DFT results

formula, system, theory, remark, ΔBE(Hf 4f7/2) vs. the substrate peak [eV]
amorphous HfO₂ surface at a coverage of 6.7 OH per nm², "surface Hf atom (bonded to 6 O, and to O of the adsorbate; 3.7 Å below the adsorbate-free surface's top heavy atom) beside reacted HCHO (turned into CH3O2 (with OH from the slab, on Hf)), surface concentration Γ = 0.84 nm⁻²", HSE06 ΔSCF on r2SCAN+rVV10 geometries, "its lab check passed, but had no case like this; one small patch, and a learned potential made the glass; other products may be lower; less sure for a transition metal in a compound", 0.56